DFT results

CNC(CH₃)NC adsorbed on O-precovered Rh(111) with 9.9 O atoms per nm², A = 1.01 nm² by rev-vdW-DF2 (remark: the layer rearranges into a higher form than its reference, and a lower one may exist; the search may have missed a lower arrangement of the layer) → shortest bond from adsorbate C to surface Rh 2.00 Å, longest C-N bond length within the adsorbate 1.34 Å, C-C bond length within the adsorbate 1.49 Å, C-H bond length within the adsorbate 1.10 Å